In-Ga-Zn oxide (amorphous, 1:2:1 metal atomic ratio), O atom (bonded to 2 In, 1 Ga and 1 Zn; 2.66 Å from the defect) at an O vacancy (charge +2; the missing O was bonded to 1 In and 2 Ga; nearest metals In at 2.4 Å, Ga at 2.4 Å, Zn at 2.7 Å, Zn at 2.8 Å and Zn at 3.0 Å) / r2SCAN (remark: such values missed their lab check; a learned potential made the glass) / ¹⁷O QCC (C_Q) 2.60 MHz / asymmetry parameter η of the electric field gradient tensor 0.63
third transition state in the aqueous oxidation of the Si-Sn bond of SiH3-SnH3 (a cluster model of SiGeSn) by HO2⁻, 3 further explicit waters, etchant at 1 mol/L, multistep oxidation; at this point: Sn-O forms and O-O breaks / ωB97M-V/SMD//B3LYP-D4 / IAO charge on the central Si atom 1.02 e / IAO charge on the leaving Sn -0.19 e
α-cristobalite SiO2(101) surface with 4.9 single silanol groups per nm², band of the O-H stretch of weakly hydrogen-bonded OH bonded to Si (one mode per cell) at the reacting site after the step O-H* + Si(nPr)(OMe)3 → O-Si(OMe)3* + C3H8, lateral cell size 1.6 nm² / r2SCAN+rVV10 (remark: not checked against measurements; the product may have lower forms) / absolute IR intensity A per cell (E-field perpendicular to the surface) 8.6 km/mol
low-density a-InGaZnO4 (ρ = 4.75 g/cm³), Ga atom (with a share of the trapped electrons; neighbours O at 1.82, 1.86 and 1.91 Å; nearest metal In at 2.63 Å; 1.71 Å from the defect) at an O vacancy (charge 0; the missing O was bonded to 2 In and 1 Ga; nearest metals In at 1.5 Å, Ga at 1.7 Å, Zn at 2.5 Å, In at 2.7 Å and Ga at 3.0 Å) / r2SCAN (remark: not checked against measurements; a learned potential made the glass; includes a lasting rearrangement of the glass; with the core hole its sign may differ) / initial-state gallium 1s core-electron binding energy minus its mean value in the film without defects 0.20 eV / defect-induced initial-state shift in the Ga 1s binding energy of the same atom 0.23 eV
acetic acid adsorbed on bare β-Si3N4(10-10), coverage 0.76 × 10¹⁴ cm⁻², molecular state / r2SCAN+rVV10 (remark: at best metastable, as a reacted form is lower in r2SCAN+rVV10; a bond of the surface opens) / shortest C_ads–Si_surf bond distance 1.94 Å / shortest O_ads–Si_surf bond distance 1.64 Å / largest Δd(C-O) on adsorption 0.298 Å / largest change in C-C bond length on adsorption 0.008 Å / largest Δd(C-H) on adsorption 0.007 Å
c-BN, point defect Mn_B, charge 0, spin 2, about D2d symmetry, nucleus: B with 4 N at 1.56 Å, 3.62 Å from the atom with the most spin, mean of 6 alike / DD-PBE0 on HSE06 geometries (remark: the ground state is unsure) / isotropic component of the boron-11 hyperfine interaction 0.02 MHz / A_dip(¹¹B) (A∥ = A_iso + 2A_dip) 0.55 MHz / ¹¹B nuclear quadrupole coupling eQV_zz/h -0.04 MHz / atomic spin population (Voronoi partitioning) 0.000 electrons
gaseous La(OMe)2, name: dimethoxolanthanum / binary-encounter-Bethe (BEB) theory on G0W0 levels//ωB97X-D3(BJ) (remark: not checked against measurements) / total EI cross section (8 eV) 1.84 Å² / total EI cross section (10 eV) 2.73 Å² / total EI cross section (12 eV) 4.07 Å² / total EI cross section (15 eV) 5.82 Å² / total EI cross section (20 eV) 9.04 Å² / total EI cross section (30 eV) 13.2 Å²
ZrHfO4 (Pc), Si_Hf–Ta_Hf center, polar orthorhombic phase, Hf and Zr in alternate (001) planes, charge 0, spin 1/2, about C1 symmetry, nucleus: Si with 4 O at 1.64 to 1.69 Å, part of the defect, 4.16 Å from the atom with the most spin / HSE06 (remark: this charge is never the stable one) / atomic spin population (Voronoi partitioning) 0.000 electrons